First-principles data

## TaNi₂In in Fm3̄m, cubic
r²SCAN results
lowest Γ-point phonon frequency excluding acoustic modes (imaginary reported as negative): 138.6 cm^-1

## Co₂NiAl₃ in C2/m, monoclinic, -3% biaxial strain in the (001) plane
GGA-PBEsol results
lowest Γ-point phonon frequency excluding acoustic modes (imaginary reported as negative): 182.3 cm^-1

## NbVPt₈ in Cmmm, orthorhombic, on the lattice of NbVAu8
r²SCAN results
lowest Γ-point phonon frequency excluding acoustic modes (imaginary reported as negative): 28.71 cm^-1

## WNi₃ in Pm3̄m, cubic
GGA-PBEsol results
lowest Γ-point phonon frequency excluding acoustic modes (imaginary reported as negative): 154.3 cm^-1